formula  space group  system  functional  remark  result
ordered Ga$_{0.75}$Al$_{0.25}$Se$_{0.75}$S$_{0.25}$  P3m1, trigonal  at 3 GPa  r2SCAN+D3(BJ)  -  energy at which optical absorption first reaches 10 per micrometre 3.183 eV; R at 589 nm 24.83 %; refractive index at a wavelength of 589 nm 2.985; 589 nm extinction coefficient 0.056; refractive index at a wavelength of 193 nm 2.059; 193 nm extinction coefficient 2.384
Ru3PtAl4  R-3m  +0.75% biaxial strain in the (0001) plane  DFT (PBEsol)  -  volume per atom 13.4 Å³ per atom
MnNi$_{6}$Ga  P4/mmm, tetragonal  -  DFT (PBEsol)  -  heat of formation -0.21 eV/atom
Fe$_{3}$CoMnNi  P4mm, tetragonal  -  PET-OMat-S (machine-learned potential)  -  VRH shear modulus G 52.80 GPa; VRH-averaged elastic modulus E 144.2 GPa; elastic stiffness coefficient c$_{11}$ 205.7 GPa; elastic stiffness coefficient c$_{12}$ 176.6 GPa; elastic stiffness coefficient c$_{13}$ 164.7 GPa; elastic stiffness coefficient c$_{33}$ 196.0 GPa
ScAgNiGa  P6$_{3}$mc, hexagonal  -  DFT (r2SCAN)  -  volume per atom 16.3 Å³ per atom
C$_{2}$H$_{2}$Cl$_{4}$  P2$_{1}$/c, monoclinic  -  rev-vdW-DF2  doubtful  harmonic mean of the directional hole effective masses 2.960 m_e
antiferroelectric PbZrO$_{3}$  -  +3% biaxial strain in the (001) plane  DFT (PBEsol)  -  computed band-gap energy 2.59 eV
Sr$_{4}$N$_{2}$FCl  R-3m, rhombohedral  -  PET-MAD-S 1.6 (machine-learned potential)  -  VRH shear modulus G 31.45 GPa; VRH-averaged elastic modulus E 78.17 GPa; elastic stiffness coefficient c$_{11}$ 109.4 GPa; elastic stiffness coefficient c$_{12}$ 28.99 GPa; elastic stiffness coefficient c$_{13}$ 31.14 GPa; elastic stiffness coefficient c$_{33}$ 66.03 GPa
CH3SiNO  Pnma  at 4 GPa  r2SCAN+D3(BJ)  -  lowest Γ-point phonon frequency excluding acoustic modes (imaginary reported as negative) 81.56 cm⁻¹
YSc$_{4}$GaN$_{6}$  P2/m, monoclinic  -  DFT (PBEsol)  -  computed band-gap energy 0.19 eV
C10H22Cl4Se2Sn  C2/c  -  rVV10  doubtful  harmonic mean of the directional hole effective masses 9.091 m_e
Y$_{4}$Hf$_{3}$  I4/mmm, tetragonal  -  BEEF-vdW  -  mean density of states in a window of roughly ±0.2 eV centred on E$_{F}$ 1.651 states/eV per atom
Ag$_{6}$Pd$_{2}$Sn$_{3}$Sb  Pmm2, orthorhombic  -  DFT (r2SCAN)  doubtful: it includes the strain energy of another functional's geometry  heat of formation 0.19 eV/atom
MnAu$_{3}$Ga  P2$_{1}$/m, monoclinic  -  hybrid DFT (HSE06)  -  mean density of states in a window of roughly ±0.2 eV centred on E$_{F}$ 0.238 states/eV per atom; spin polarisation of the electronic states near the Fermi level -1.73 %; largest on-site spin moment 4.514 μB
Ba$_{2}$OsP$_{2}$  I4/mmm, tetragonal  at 2 GPa  PET-OMat-S (machine-learned potential)  -  volume per atom 30.2 Å³ per atom
Mo$_{2}$ReSnS$_{8}$  Amm2, orthorhombic  -  HSEsol  -  mean density of states in a window of roughly ±0.4 eV centred on E$_{F}$ 0.203 states/eV per atom